Simulation summary

Within r²SCAN+U, the (0001) face of trigonal FePtSbO6 (P-31c) (terminated by half a layer of Fe, with 3 O beneath) is found to have an occupied surface-state energy relative to the VBM of 0.46 eV and an azimuthally averaged tensile surface stress of -4.3 N/m.
Within r²SCAN+rVV10 with HSE06 band edges, a H_i center in triclinic Nb2Se9 (P-1) (in the growth environment that most promotes this defect) is found to have a defect formation energy at the valence band maximum (q = +1) of 1.30 eV, a defect formation energy at the valence band maximum (q = 0) of 1.05 eV and a defect formation energy at the valence band maximum (q = -1) of 1.64 eV.